First-principles data

GGA-PBEsol gives Sn4Ge3Pb2Si (R3m, #160) (remark: doubtful: the cell and its end members may not have kept one structure) a mixing enthalpy with respect to R3m Sn4Ge3Si3 and R3m Sn4Ge3Pb3 of 50.90 meV atom⁻¹.
vdW-DF3-opt1 predicts that Sn4Ge3PbSi2 (R3m, #160) (remark: doubtful: it includes the strain energy of another functional's geometry) has a mixing enthalpy with respect to R3m Sn4Ge3Si3 and R3m Sn4Ge3Pb3 of 35.02 meV atom⁻¹.